1. amorphous InGaZnO4 of low density (5.24 g/cm³), O atom (bonded to 1 In, 1 Ga and 2 Zn; 3.03 Å from the defect) at an O vacancy (charge 0; the missing O was bonded to 1 In, 1 Ga and 2 Zn; nearest metals Ga at 1.5 Å, In at 1.9 Å, Zn at 2.4 Å, Zn at 2.5 Å and Zn at 3.6 Å): HSE06 on r2SCAN geometries (remark: such values missed their lab check; a learned potential made the glass) ¹⁷O C_Q 4.22 MHz